PBEsol gives orthorhombic potassium cyanide (Pmmn, #59) (applied [001]–[100] shear of +4.5%) a lowest ω_opt(Γ) (< 0 if imaginary) of 53.69 1/cm, a mean clamped-ion dielectric constant of 2.114 and a n_avg (long-wavelength limit, mean over directions) of 1.454. As measured, unstrained KCN (cubic, Fm-3m) has a refractive index of 1.41 (at 589 nm).
PBEsol predicts that MnP-type palladium monosilicide (Pnma, #62) (-3.6% strain applied along the [001] axis) has a lowest ω_opt(Γ) (< 0 if imaginary) of 90.38 1/cm.
PBEsol predicts that Cu2Ti3 (I4/mmm, #139) (at p = 8 GPa) has a lowest ω_opt(Γ) (< 0 if imaginary) of 163.3 1/cm.
PBEsol predicts that In2Ga3As2Sb3 (Imm2) has a lowest ω_opt(Γ) (< 0 if imaginary) of 34.76 1/cm.
HSE06 gives Au2MgSiTe4 (I-42m, #121) a lowest ω_opt(Γ) (< 0 if imaginary) of 19.61 1/cm.
r2SCAN predicts that K2CsBr3 (Immm, #71) (at p = 2 GPa) has a lowest ω_opt(Γ) (< 0 if imaginary) of 37.66 1/cm, a mean clamped-ion dielectric constant of 2.592 and a n_avg (long-wavelength limit, mean over directions) of 1.610.
r2SCAN+D3(BJ) predicts that BiN2F5 (Immm, #71) has a lowest ω_opt(Γ) (< 0 if imaginary) of 45.44 1/cm.
MACE-MPA-0 (machine-learned potential) predicts that Ir3SrB2 (P6/mmm, #191) has a lowest ω_opt(Γ) (< 0 if imaginary) of 84.66 1/cm.
PBEsol predicts that RuZr2Si2 (P4/mbm, #127) has a lowest ω_opt(Γ) (< 0 if imaginary) of 67.44 1/cm, a phonon resistivity ρ_ph perpendicular to c at room temperature of 53.13 μΩ cm, a phonon-limited resistivity along the c axis at room temperature of 39.21 μΩ cm, an electron-phonon interaction constant lambda of 0.262 and a conduction-electron mean free path at room temperature of 7.375 nm.
HSE06 gives Pt2CuAl (Fm-3m) a lowest ω_opt(Γ) (< 0 if imaginary) of 112.2 1/cm.
GAM predicts that barium digermanide (P-3m1, #164) has a lowest ω_opt(Γ) (< 0 if imaginary) of 83.21 1/cm.
PBEsol predicts that Al2Ga2PAs3 (Fmm2, #42) ((001) plane strained biaxially by +1.5%) has a lowest ω_opt(Γ) (< 0 if imaginary) of 87.88 1/cm.
PET-MAD-S 1.6 (machine-learned potential) gives MoZnN2 (P63mc, #186) ((10-10) in-plane biaxial strain of +3%, no out-of-plane cell relaxation) a lowest ω_opt(Γ) (< 0 if imaginary) of 64.06 1/cm.
PBEsol predicts that InPt2TiCa (I-4m2, #119) has a lowest ω_opt(Γ) (< 0 if imaginary) of 71.93 1/cm.
MACE-MPA-0+D3(BJ) (machine-learned potential) gives solid hydrogen peroxide (HO) (at p = 4 GPa) a lowest ω_opt(Γ) (< 0 if imaginary) of 82.18 1/cm.
PBEsol gives Mo3CrZrTi (R3m, #160) a lowest ω_opt(Γ) (< 0 if imaginary) of 165.5 1/cm.
r2SCAN+rVV10 gives CdSn2I6 (C2/m) (-0.5% uniaxial strain along [100]) a lowest ω_opt(Γ) (< 0 if imaginary) of 20.47 1/cm.
WC predicts that MoPt2-type Pt2V has a lowest ω_opt(Γ) (< 0 if imaginary) of 111.1 1/cm.
r2SCAN predicts that monoclinic barium bismuth oxide (C2/m, #12) ((001) plane strained biaxially by +1%) has a lowest ω_opt(Γ) (< 0 if imaginary) of 39.37 1/cm.
r2SCAN predicts that Sc3As2Se (Immm, #71) has a lowest ω_opt(Γ) (< 0 if imaginary) of 116.2 1/cm.
PBEsol gives Li2SiSe3 (Cc, #9) (fixed Li2SiS3 cell) a lowest ω_opt(Γ) (< 0 if imaginary) of 41.76 1/cm, a mean clamped-ion dielectric constant of 5.953 and a n_avg (long-wavelength limit, mean over directions) of 2.440.
r2SCAN gives CsMgN3O6 (R3) a lowest ω_opt(Γ) (< 0 if imaginary) of 83.98 1/cm, a mean clamped-ion dielectric constant of 2.718, a n_avg (long-wavelength limit, mean over directions) of 1.649 and a birefringence Δn (n_e − n_o) of -0.041.
r2SCAN gives InGa4As2Sb3 (Imm2) (-1% biaxial strain in the (001) plane) a lowest ω_opt(Γ) (< 0 if imaginary) of 41.92 1/cm.
PET-MAD-S 1.6 (machine-learned potential) predicts that In5P3AsSb (Cm, #8) ((001) plane strained biaxially by +0.75%) has a lowest ω_opt(Γ) (< 0 if imaginary) of 46.18 1/cm.
r2SCAN+rVV10 gives ZnCuAg2 (P4mm, #99) a lowest ω_opt(Γ) (< 0 if imaginary) of 100.5 1/cm.
GFN1-xTB (tight binding) gives SiGe (Amm2) (on the lattice of SiSn) a lowest ω_opt(Γ) (< 0 if imaginary) of 69.91 1/cm.
PBEsol gives BaGeTeO6 (P-6c2, #188) a lowest ω_opt(Γ) (< 0 if imaginary) of 55.02 1/cm, a mean clamped-ion dielectric constant of 3.551, a n_avg (long-wavelength limit, mean over directions) of 1.884 and a birefringence Δn (n_e − n_o) of -0.132.
PBEsol predicts that AlIn7Sb8 (R3m, #160) has a lowest ω_opt(Γ) (< 0 if imaginary) of 18.15 1/cm, an orientation-averaged phonon thermal conductivity at room temperature of 8.692 W m⁻¹ K⁻¹, a κ_lat ⊥ c at room temperature of 9.212 W m⁻¹ K⁻¹, a κ_L along the c axis at room temperature of 7.654 W m⁻¹ K⁻¹ and a κ_l,avg (300 K, no isotope scattering) of 8.733 W m⁻¹ K⁻¹.
r2SCAN+rVV10 predicts that FeC2N2SeS (Cm, #8) (remark: not the ground state) has a lowest ω_opt(Γ) (< 0 if imaginary) of 93.25 1/cm.
PBEsol gives Zn2Cd2MgTe5 (I-4m2, #119) a lowest ω_opt(Γ) (< 0 if imaginary) of 30.03 1/cm.
PET-OMat-S (machine-learned potential) predicts that ZnIr3 (I4/mmm, #139) has a lowest ω_opt(Γ) (< 0 if imaginary) of 130.1 1/cm.
HSE06 predicts that AlPtTi6 (Pm-3, #200) has a lowest ω_opt(Γ) (< 0 if imaginary) of 124.6 1/cm.